Calculated properties

compound & symmetry & system & theory & remark & result \\
\hline
2H-MoSSe & P6$_{3}$mc & neutral Mo$_{S}$, 24-atom supercell & DFT-LDA & - & net spin moment of the cell 2 μB; largest spin moment on one atom 1.885 μB \\
SrAg$_{2}$Ge$_{2}$ & I4/mmm & Ba$_{Sr}$, sublattice concentration 1/5 & DFT (r2SCAN) & - & lattice constant a 4.495 Å; lattice constant c 10.79 Å; mean distance from the doped site to its 16 nearest neighbours 3.479 Å; change in volume per atom 1.496 % \\
PdAs2 & Pa-3 & (001) surface, 12.0 Å film & optB88-vdW & - & work function 5.10 eV \\
Ga4Se3S & P3m1 & Pb substituting for Ga (site 3 of 4), 6.25% Pb & PBE+D3(BJ) & doubtful: the moment doesn't fit the electron count, so bands are partly filled on this k-mesh & net spin moment of the cell 0.556 μB; largest spin moment on one atom 0.070 μB \\